Relaxed structures from a DFT study of Ru on Si's site at the 90° Shockley partial in Si (Fd-3m)

They can include metastable forms and reference structures, such as a clean host or a free molecule. Learned potentials proposed many of the starting structures, and made any amorphous part.

The defect in the dipole's cell (RuSi575), relaxed in r2SCAN:
576
Lattice="18.8433 -18.9121 -0.0004 21.0148 18.9121 -0.0003 0 0 15.3992" pbc="T T T"
Si 16.438 -13.005 0.033
Si 23.08 -12.991 0.042
Si 18.656 -12.213 0.031
Si 25.254 -12.157 0.037
Si 11.928 -9.859 0.024
Si 7.476 -6.657 0.047
Si 9.707 -5.788 0.043
Si 31.763 -2.775 0.035
Si 35.31 2.746 0.049
Si 30.719 3.336 0.031
Si 30.717 5.771 0.034
Si 32.939 6.65 0.033
Si 26.257 9.056 0.002
Si 28.496 9.856 0.03
Si 15.162 12.175 0.023
Si 21.752 12.21 0.028
Si 17.333 13.01 0.02
Si 23.967 12.998 0.04
Si 20.999 -16.152 0.089
Si 16.519 -15.368 0.064
Si 9.697 -3.371 0.064
Si 5.063 -2.748 0.1
Si 37.839 -0.402 0.105
Si 35.516 0.379 0.097
Si 8.646 2.897 0.126
Si 4.334 3.568 0.095
Si 17.226 15.366 0.052
Si 23.866 15.358 0.077
Si 19.404 16.166 0.065
Si 2.468 0.402 0.173
Si 4.729 -0.393 0.251
Si 9.091 0.619 0.529
Si 30.953 -0.573 0.646
Si 11.363 0.628 1.424
Si 28.831 -0.68 1.632
Si 15.751 -0.396 1.696
Si 26.379 -3.636 1.839
Si 13.152 -3.474 1.823
Si 19.904 -3.543 1.838
Si 28.58 -2.977 1.827
Si 15.454 -2.742 1.823
Si 22.141 -2.737 1.835
Si 22.398 -0.385 1.793
Si 18.016 0.392 1.764
Si 24.646 0.414 1.765
Si 18.289 2.742 1.821
Si 11.776 2.91 1.785
Si 20.526 3.547 1.838
Si 13.992 3.595 1.805
Si 14.053 5.935 1.844
Si 21.935 -9.857 1.919
Si 15.292 -9.841 1.923
Si 28.521 -9.794 1.87
Si 17.524 -9.057 1.915
Si 24.13 -9.055 1.913
Si 30.739 -6.787 1.87
Si 17.561 -6.693 1.877
Si 24.143 -6.717 1.878
Si 26.344 -5.961 1.861
Si 13.087 -5.856 1.877
Si 19.794 -5.902 1.873
Si 32.898 -5.931 1.93
Si 24.96 2.758 1.853
Si 27.253 3.502 1.87
Si 20.633 5.906 1.871
Si 27.333 5.875 1.902
Si 16.259 6.702 1.866
Si 22.866 6.698 1.884
Si 9.685 6.801 1.862
Si 16.28 9.048 1.899
Si 22.9 9.061 1.916
Si 11.906 9.809 1.87
Si 25.131 9.847 1.93
Si 18.475 9.855 1.909
Si 18.435 12.212 1.939
Si 17.669 -16.149 1.994
Si 19.871 -15.359 2.002
Si 13.084 -13.016 1.965
Si 19.772 -13.003 1.961
Si 15.312 -12.212 1.955
Si 21.971 -12.209 1.959
Si 10.814 -9.03 1.951
Si 10.829 -6.623 1.955
Si 6.319 -5.886 1.976
Si 32.835 -3.578 1.968
Si 6.245 -3.514 2.01
Si 34.981 -2.745 1.993
Si 8.466 -2.648 2.024
Si 38.941 0.399 2.036
Si 31.933 2.701 2.016
Si 5.435 2.769 2.029
Si 34.168 3.525 1.987
Si 7.565 3.661 2.038
Si 7.506 5.993 1.968
Si 29.597 6.619 1.952
Si 29.611 9.027 1.954
Si 25.107 12.218 1.96
Si 20.633 13.006 1.953
Si 20.522 15.363 1.987
Si 22.721 16.153 2.003
Si 1.362 -0.404 2.068
Si 34.555 -0.408 2.106
Si 5.803 0.422 2.196
Si 32.278 0.368 2.328
Si 8.084 -0.311 2.386
Si 12.381 -0.304 3.421
Si 27.964 0.328 3.58
Si 14.679 0.405 3.599
Si 12.029 -2.646 3.74
Si 19.083 -0.4 3.705
Si 25.699 -0.401 3.675
Si 21.334 0.409 3.724
Si 15 2.75 3.724
Si 10.772 3.759 3.735
Si 18.635 -9.845 3.846
Si 25.221 -9.83 3.842
Si 20.849 -9.053 3.84
Si 27.419 -9.056 3.8
Si 14.169 -9.049 3.845
Si 14.2 -6.667 3.807
Si 20.88 -6.694 3.805
Si 27.419 -6.738 3.788
Si 29.64 -6.063 3.787
Si 16.455 -5.903 3.798
Si 23.093 -5.893 3.801
Si 29.638 -3.76 3.763
Si 16.556 -3.539 3.756
Si 23.191 -3.537 3.771
Si 18.819 -2.752 3.761
Si 25.409 -2.751 3.759
Si 28.382 2.67 3.78
Si 21.606 2.76 3.768
Si 17.225 3.534 3.75
Si 23.864 3.553 3.781
Si 17.327 5.891 3.784
Si 23.969 5.915 3.811
Si 10.779 6.064 3.775
Si 12.999 6.739 3.775
Si 19.541 6.696 3.799
Si 26.222 6.686 3.828
Si 13.002 9.059 3.795
Si 19.572 9.055 3.828
Si 21.787 9.849 3.843
Si 15.192 9.851 3.818
Si 15.158 12.193 3.848
Si 20.996 -16.154 3.933
Si 16.545 -15.35 3.919
Si 16.45 -12.99 3.885
Si 23.077 -12.995 3.89
Si 18.665 -12.205 3.882
Si 25.25 -12.163 3.887
Si 11.929 -9.849 3.877
Si 7.476 -6.655 3.896
Si 9.708 -5.787 3.892
Si 9.697 -3.37 3.913
Si 31.761 -2.868 3.931
Si 5.064 -2.748 3.944
Si 35.345 2.766 3.923
Si 30.718 3.39 3.923
Si 4.331 3.564 3.942
Si 30.711 5.803 3.898
Si 32.946 6.664 3.89
Si 26.254 9.064 3.856
Si 28.496 9.858 3.879
Si 21.753 12.21 3.872
Si 17.337 13.006 3.869
Si 23.968 12.998 3.887
Si 17.236 15.359 3.91
Si 23.868 15.359 3.921
Si 19.413 16.165 3.921
Si 37.911 -0.394 3.989
Si 2.458 0.4 3.999
Si 35.642 0.405 4.019
Si 8.645 2.898 3.976
Si 4.723 -0.393 4.085
Si 31.299 -0.597 4.345
Si 9.089 0.619 4.378
Si 11.36 0.628 5.273
Si 29.07 -0.618 5.369
Si 15.755 -0.395 5.554
Si 22.41 -0.386 5.649
Si 18.022 0.393 5.63
Si 24.664 0.408 5.622
Si 11.774 2.911 5.635
Si 28.519 -9.801 5.722
Si 30.738 -6.792 5.718
Si 17.561 -6.691 5.729
Si 24.164 -6.696 5.729
Si 13.089 -5.852 5.728
Si 19.794 -5.901 5.727
Si 26.37 -5.928 5.71
Si 26.432 -3.59 5.684
Si 13.154 -3.472 5.675
Si 19.902 -3.542 5.694
Si 28.647 -2.905 5.668
Si 15.457 -2.741 5.676
Si 22.136 -2.736 5.694
Si 18.289 2.743 5.677
Si 24.971 2.755 5.7
Si 20.525 3.547 5.697
Si 27.27 3.494 5.712
Si 13.99 3.597 5.656
Si 14.052 5.936 5.696
Si 20.633 5.907 5.724
Si 27.337 5.872 5.749
Si 16.258 6.703 5.708
Si 22.866 6.699 5.741
Si 9.683 6.796 5.713
Si 16.281 9.048 5.735
Si 11.903 9.805 5.72
Si 17.692 -16.138 5.849
Si 13.09 -13.011 5.819
Si 19.784 -12.993 5.813
Si 15.318 -12.207 5.807
Si 21.982 -12.199 5.81
Si 15.295 -9.837 5.775
Si 21.946 -9.845 5.77
Si 17.527 -9.054 5.767
Si 10.816 -9.022 5.804
Si 24.142 -9.039 5.763
Si 10.83 -6.617 5.807
Si 32.916 -5.981 5.789
Si 6.318 -5.886 5.826
Si 32.858 -3.648 5.832
Si 34.988 -2.758 5.845
Si 34.18 3.53 5.845
Si 7.504 5.99 5.819
Si 29.595 6.64 5.812
Si 29.61 9.042 5.808
Si 22.899 9.063 5.768
Si 25.13 9.849 5.784
Si 18.479 9.85 5.755
Si 18.444 12.204 5.784
Si 25.105 12.22 5.811
Si 20.641 13.001 5.801
Si 20.538 15.357 5.834
Si 19.889 -15.349 5.853
Si 6.242 -3.513 5.86
Si 8.464 -2.648 5.873
Si 1.41 -0.4 5.923
Si 39.021 0.414 5.894
Si 31.958 2.669 5.873
Si 5.43 2.768 5.878
Si 7.561 3.658 5.887
Si 22.733 16.152 5.852
Si 34.614 -0.411 5.987
Si 5.79 0.419 6.041
Si 8.076 -0.311 6.232
Si 32.336 0.327 6.194
Si 12.374 -0.304 7.27
Si 28.085 0.325 7.376
Si 14.669 0.406 7.448
Si 25.789 -0.392 7.504
Si 27.422 -9.049 7.649
Si 27.428 -6.73 7.637
Si 29.647 -6.053 7.634
Si 29.657 -3.749 7.609
Si 16.561 -3.536 7.61
Si 23.215 -3.526 7.619
Si 18.825 -2.749 7.618
Si 25.438 -2.734 7.604
Si 12.026 -2.646 7.59
Si 19.109 -0.399 7.567
Si 21.376 0.405 7.595
Si 14.997 2.75 7.573
Si 28.408 2.672 7.624
Si 21.618 2.758 7.621
Si 17.219 3.541 7.6
Si 23.88 3.543 7.636
Si 10.77 3.758 7.585
Si 17.322 5.899 7.634
Si 10.777 6.064 7.627
Si 12.995 6.744 7.627
Si 19.539 6.698 7.65
Si 12.999 9.066 7.649
Si 16.46 -12.982 7.737
Si 23.08 -12.992 7.743
Si 18.674 -12.198 7.733
Si 25.253 -12.159 7.738
Si 11.933 -9.843 7.728
Si 18.642 -9.838 7.696
Si 25.226 -9.824 7.693
Si 14.173 -9.044 7.697
Si 20.857 -9.046 7.691
Si 7.474 -6.653 7.748
Si 14.202 -6.664 7.659
Si 20.891 -6.687 7.655
Si 16.458 -5.899 7.651
Si 23.106 -5.883 7.651
Si 9.706 -5.786 7.743
Si 30.722 5.812 7.745
Si 23.975 5.908 7.663
Si 26.229 6.675 7.681
Si 32.955 6.672 7.743
Si 19.571 9.056 7.679
Si 26.256 9.057 7.707
Si 15.203 9.821 7.668
Si 21.786 9.851 7.695
Si 28.495 9.86 7.734
Si 15.183 12.149 7.695
Si 21.753 12.211 7.725
Si 17.351 12.992 7.715
Si 23.968 12.999 7.74
Si 17.262 15.343 7.748
Si 21 -16.151 7.789
Si 16.562 -15.342 7.771
Si 9.695 -3.369 7.763
Si 31.795 -2.905 7.779
Si 5.065 -2.747 7.798
Si 37.983 -0.393 7.828
Si 35.749 0.419 7.844
Si 35.367 2.77 7.775
Si 8.643 2.898 7.826
Si 30.736 3.401 7.765
Si 4.334 3.567 7.795
Si 23.868 15.359 7.776
Si 19.433 16.159 7.764
Si 4.729 -0.392 7.946
Si 2.47 0.403 7.867
Si 31.358 -0.634 8.185
Si 9.083 0.618 8.228
Si 11.355 0.627 9.123
Si 29.15 -0.594 9.228
Si 15.747 -0.395 9.398
Si 26.456 -3.574 9.533
Si 13.15 -3.473 9.524
Si 19.923 -3.535 9.545
Si 28.67 -2.872 9.509
Si 15.452 -2.741 9.525
Si 22.167 -2.73 9.548
Si 22.495 -0.386 9.513
Si 18.011 0.397 9.469
Si 24.799 0.393 9.5
Si 18.288 2.747 9.523
Si 11.772 2.909 9.484
Si 13.988 3.595 9.505
Si 20.525 3.55 9.543
Si 14.051 5.934 9.545
Si 15.301 -9.831 9.626
Si 21.951 -9.841 9.621
Si 28.521 -9.792 9.573
Si 17.533 -9.049 9.617
Si 24.147 -9.032 9.614
Si 30.738 -6.768 9.576
Si 17.57 -6.686 9.58
Si 24.176 -6.687 9.579
Si 32.94 -6.026 9.628
Si 13.086 -5.854 9.578
Si 19.805 -5.895 9.578
Si 26.383 -5.913 9.559
Si 32.914 -3.709 9.645
Si 24.999 2.747 9.554
Si 27.294 3.474 9.568
Si 20.632 5.91 9.573
Si 27.348 5.857 9.602
Si 16.257 6.702 9.565
Si 22.865 6.699 9.588
Si 9.684 6.802 9.564
Si 16.281 9.046 9.598
Si 22.898 9.063 9.617
Si 11.901 9.823 9.575
Si 18.479 9.848 9.608
Si 25.13 9.847 9.633
Si 18.444 12.2 9.641
Si 17.688 -16.143 9.708
Si 19.886 -15.349 9.708
Si 13.104 -13.002 9.67
Si 19.784 -12.992 9.666
Si 15.327 -12.2 9.658
Si 21.983 -12.196 9.662
Si 10.816 -9.024 9.655
Si 10.828 -6.619 9.657
Si 6.317 -5.885 9.677
Si 6.242 -3.512 9.712
Si 35.023 -2.775 9.678
Si 8.464 -2.648 9.725
Si 31.981 2.707 9.717
Si 5.434 2.77 9.731
Si 34.202 3.541 9.698
Si 7.563 3.662 9.739
Si 7.506 5.995 9.67
Si 29.604 6.627 9.667
Si 29.612 9.033 9.66
Si 25.105 12.219 9.662
Si 20.639 13.001 9.655
Si 20.535 15.357 9.692
Si 22.73 16.153 9.708
Si 1.404 -0.399 9.789
Si 34.749 -0.414 9.789
Si 39.01 0.408 9.774
Si 5.796 0.422 9.899
Si 32.522 0.391 9.882
Si 8.079 -0.311 10.087
Si 12.374 -0.304 11.119
Si 14.669 0.406 11.296
Si 12.025 -2.646 11.441
Si 19.096 -0.398 11.395
Si 25.948 -0.408 11.409
Si 28.354 0.291 11.376
Si 21.357 0.407 11.408
Si 14.997 2.749 11.422
Si 17.22 3.54 11.45
Si 10.771 3.758 11.435
Si 18.641 -9.841 11.547
Si 25.236 -9.81 11.543
Si 14.17 -9.048 11.546
Si 20.858 -9.044 11.541
Si 27.434 -9.026 11.5
Si 14.201 -6.667 11.508
Si 20.899 -6.685 11.506
Si 27.448 -6.698 11.49
Si 29.662 -5.984 11.493
Si 16.456 -5.901 11.498
Si 23.118 -5.877 11.503
Si 29.668 -3.655 11.481
Si 16.558 -3.538 11.454
Si 23.242 -3.52 11.474
Si 18.82 -2.749 11.458
Si 25.479 -2.729 11.468
Si 28.451 2.663 11.482
Si 21.618 2.759 11.463
Si 23.882 3.544 11.475
Si 17.323 5.897 11.487
Si 23.976 5.908 11.508
Si 10.778 6.063 11.475
Si 12.996 6.741 11.474
Si 19.539 6.699 11.5
Si 26.231 6.672 11.526
Si 13 9.061 11.495
Si 19.571 9.057 11.533
Si 15.199 9.831 11.531
Si 21.786 9.85 11.545
Si 21.003 -16.149 11.641
Si 16.542 -15.354 11.625
Si 16.451 -12.994 11.59
Si 23.085 -12.986 11.593
Si 18.667 -12.203 11.586
Si 25.258 -12.148 11.588
Si 11.933 -9.848 11.578
Si 7.475 -6.654 11.597
Si 9.705 -5.786 11.593
Si 9.695 -3.37 11.614
Si 31.863 -2.93 11.563
Si 5.064 -2.747 11.65
Si 35.346 2.744 11.642
Si 4.337 3.572 11.646
Si 30.735 5.79 11.597
Si 32.953 6.666 11.592
Si 26.257 9.055 11.554
Si 28.495 9.858 11.582
Si 15.172 12.164 11.572
Si 21.753 12.21 11.578
Si 17.346 12.99 11.57
Si 23.967 12.999 11.591
Si 17.247 15.338 11.612
Si 23.867 15.359 11.629
Si 19.419 16.157 11.623
Si 37.938 -0.399 11.704
Si 2.469 0.403 11.726
Si 8.644 2.897 11.676
Si 30.759 3.371 11.653
Si 4.729 -0.392 11.8
Si 35.682 0.384 11.767
Si 31.959 -0.625 11.897
Si 9.086 0.618 12.079
Si 11.358 0.628 12.973
Si 15.751 -0.396 13.245
Si 22.44 -0.387 13.321
Si 18.015 0.394 13.312
Si 24.714 0.395 13.279
Si 11.774 2.91 13.334
Si 28.518 -9.798 13.42
Si 30.73 -6.784 13.415
Si 17.557 -6.7 13.426
Si 24.198 -6.665 13.43
Si 13.087 -5.854 13.427
Si 19.792 -5.905 13.422
Si 26.411 -5.873 13.415
Si 13.152 -3.473 13.373
Si 19.907 -3.544 13.385
Si 26.526 -3.518 13.398
Si 28.755 -2.752 13.421
Si 15.453 -2.741 13.372
Si 22.145 -2.736 13.382
Si 29.448 -0.441 13.422
Si 18.289 2.744 13.371
Si 24.99 2.745 13.393
Si 20.526 3.549 13.388
Si 27.293 3.471 13.41
Si 13.989 3.596 13.355
Si 14.052 5.935 13.394
Si 20.633 5.908 13.421
Si 27.346 5.855 13.445
Si 16.258 6.703 13.417
Si 22.866 6.699 13.434
Si 9.683 6.798 13.412
Si 11.899 9.811 13.416
Si 13.055 -13.076 13.514
Si 19.786 -12.991 13.515
Si 15.287 -12.243 13.505
Si 21.985 -12.191 13.511
Si 15.281 -9.862 13.474
Si 21.958 -9.833 13.47
Si 17.516 -9.068 13.465
Si 10.815 -9.026 13.503
Si 24.157 -9.017 13.463
Si 10.828 -6.62 13.506
Si 32.907 -5.989 13.503
Si 6.318 -5.886 13.527
Si 32.863 -3.658 13.538
Si 34.982 -2.745 13.521
Si 34.075 3.437 13.53
Si 7.505 5.992 13.518
Si 29.603 6.626 13.507
Si 16.28 9.048 13.453
Si 29.612 9.031 13.505
Si 22.899 9.063 13.467
Si 25.13 9.847 13.481
Si 18.476 9.852 13.462
Si 18.439 12.207 13.497
Si 25.106 12.218 13.511
Si 20.637 13.001 13.507
Si 20.529 15.356 13.543
Si 17.685 -16.144 13.554
Si 19.884 -15.349 13.556
Si 6.243 -3.513 13.562
Si 8.464 -2.648 13.575
Si 1.395 -0.402 13.644
Si 34.349 -0.44 13.553
Si 38.997 0.406 13.626
Si 31.881 2.372 13.567
Si 5.434 2.769 13.581
Si 7.564 3.66 13.588
Si 22.726 16.151 13.559
Si 5.798 0.421 13.75
Si 8.081 -0.311 13.938
Ru 31.914 0.032 14.023
Si 12.378 -0.304 14.968
Si 27.958 0.33 15.13
Si 14.673 0.405 15.145
Si 19.095 -0.401 15.243
Si 25.699 -0.399 15.226
Si 27.425 -9.045 15.347
Si 27.432 -6.723 15.338
Si 29.653 -6.048 15.34
Si 16.454 -5.904 15.346
Si 23.098 -5.891 15.346
Si 29.666 -3.743 15.323
Si 16.557 -3.54 15.303
Si 23.203 -3.536 15.31
Si 18.82 -2.752 15.306
Si 25.424 -2.746 15.301
Si 12.027 -2.646 15.29
Si 21.354 0.406 15.252
Si 14.999 2.749 15.271
Si 21.614 2.758 15.309
Si 17.222 3.538 15.299
Si 23.876 3.545 15.318
Si 10.773 3.759 15.285
Si 17.325 5.895 15.336
Si 10.778 6.065 15.325
Si 12.997 6.742 15.323
Si 19.54 6.697 15.349
Si 12.999 9.064 15.342
Si 18.632 -9.851 15.393
Si 25.228 -9.822 15.391
Si 14.166 -9.054 15.393
Si 20.848 -9.054 15.387
Si 14.199 -6.671 15.355
Si 20.883 -6.696 15.35
Si 28.378 2.663 15.363
Si 23.975 5.908 15.354
Si 26.229 6.675 15.37
Si 19.571 9.056 15.382
Si 15.195 9.839 15.382
Si 21.786 9.85 15.395
